Computed values

crystal; case; functional; remark; result
interstitial Na in amorphous BN with sp²-hybridized bonding; net charge +1, mean of the cells; DD-PBE0 on r2SCAN geometries; "not checked against measurements; the glass is a bond-switching model"; migration energy barrier to a distance of 10 Å, referenced to the lowest site 1.59 eV
reaction Mo((CH3)3CN)2(N(CH3)2)2(g) + 3 H2(g) → Mo(s) + 4 HCN(g) + 8 CH4(g); -; ωB97M(2) with measured sublimation enthalpies; the same calculation in ωB97M-V missed its lab check; change in enthalpy on reaction, ΔH, at 298 K 0.39 eV